First-principles data

4H-silicon carbide [P63mc, #186], interstitial O next to a C-on-Si antisite defect (O_i–C_Si), in its lowest form at each charge; DFT-r2SCAN (remark: not checked against measurements); relaxation volume of the defect with charge 0: -0.5 Å^3; rate of change of formation energy with (001) in-plane biaxial tensile strain at charge 0: 207 meV/%; rate of change of the formation energy with uniaxial-stress tensile strain along [100], q = 0, lowest value over orientations: 58 meV/%; dE_f/dε for uniaxial stress ∥ [100] (ε > 0 in tension, q = 0, max. over orientations): 119 meV/%
monoclinic hafnia, Si substitutional on Hf next to a F substitutional on O (Si_Hf–F_O), in its lowest form at each charge; DD-r2SCAN (remark: not checked against measurements); relaxation volume ΔV_rel of the +1 charge state, Fermi energy at the valence band edge: -3.0 Å^3; relaxation volume ΔV_rel of the +1 charge state, Fermi energy at the conduction band edge: -1.8 Å^3; biaxial strain coefficient of the formation energy ((001) plane, tensile strain positive) in charge state +1, Fermi energy at the valence-band maximum: 203 meV/%; dE_f/dε (uniaxial stress ∥ [100], tensile ε > 0, q = +1, E_F = E_VBM): 68 meV/%
diamond cubic silicon [Fd-3m, #227], interstitial Cu next to a substitutional In atom (Cu_i–In_Si), in its lowest form at each charge; DFT-r2SCAN; relaxation volume of the defect with charge 0: 16.5 Å^3; biaxial strain coefficient of the defect formation energy ((001) plane, tensile positive), lowest value over all orientations, charge state 0: -129 meV/%; max. slope of formation energy vs. (001) biaxial tensile strain across orientational variants of the defect, charge 0: -120 meV/%; rate of change of the formation energy with uniaxial-stress tensile strain along [110], q = 0, lowest value over orientations: -61 meV/%; dE_f/dε for uniaxial stress ∥ [110] (ε > 0 in tension, q = 0, max. over orientations): -52 meV/%